BaCuGa2 (Cmcm)
functional: GGA-PBEsol
average DOS within approximately ±0.2 eV of the Fermi level: 0.487 states/eV per atom